Calculated properties

Within r2SCAN+rVV10, the reaction O-H* + GeCl4 + NH3 → O-GeCl3* + NH3·HCl (first ligand exchange) on (101) face of α-cristobalite (SiO2) bearing 4.9 single silanols (≡Si–OH) per square nanometre (slab area 1.63 nm² per cell) is found to have a zero-point correction to the activation barrier (from the adsorbed state) of -0.03 eV, a zero-point correction to the transition-state energy (relative to the separated reactants) of 0.07 eV and a zero-point correction to the co-adsorption energy of both molecules before reaction of 0.10 eV.
The reaction InCl3(g) → InCl2* + Cl* (dissociative adsorption; InCl2 goes to the Ge rest atom and Cl to the Ge adatom) at an adatom and the nearest rest atom (bare Ge and bare Ge) on clean Ge(111)-2×2 with adatoms (1.66 nm² cell) was studied in r2SCAN+rVV10 (remark: the saddle may be that of another motion), where its zero-point correction to the activation barrier (from the adsorbed state) equals 0.01 eV and its zero-point correction to the transition-state energy (relative to the separated reactants) equals 0.02 eV.
The etch step (*N)2(*NH)SiH + HF(g) → (*N)2SiHF···*NH2 (HF adding across the Si-N back bond (to *NH)) on β-Si3N4(0001) at 6.0 Si-H/nm² plus 6.0 NH/nm² (supercell cross-section 1.50 nm²) was studied in r2SCAN+rVV10, where its zero-point correction to the activation barrier (from the adsorbed state) equals 0.02 eV, its zero-point correction to the transition-state energy (relative to the separated reactants) equals 0.10 eV, its zero-point correction to the adsorption energy before reaction equals 0.08 eV and its zero-point correction to the reaction energy (from the separated reactants to the product) equals 0.17 eV.
The etch step *TiF + *O + HF(g) + H2O(g) → *TiF-F + *O-H + H2O(g) (HF splitting its H-F bond over TiF and O, with H2O as the proton's relay) on fluorinated rutile TiO2(110) surface with 5.2 terminal and 5.2 bridging F atoms per nm² (1.15 nm^2 surface supercell) was studied in r2SCAN+rVV10 (remark: sensitive to the slab's thickness; the saddle covers only a later part of the step; the surface is metastable, as it has a lower form), where its zero-point correction to the activation barrier (from the adsorbed state) equals -0.01 eV and its zero-point correction to the transition-state energy (relative to the separated reactants) equals 0.15 eV.